First-principles data

According to DD-PBE0, H_i in a melt-quenched a-InGaZnO$_{4}$ model, dT/dt = -270 K/ps during the quench (168-atom supercell, sample 1) (remark: a learned potential made the glass; not checked against measurements) has a transition level below conduction band (+1/-1, between each charge's most stable site, counting only the hydride at -1) of -0.34 eV and a transition level below conduction band (+1/-1, between each charge's most stable site) of -0.17 eV.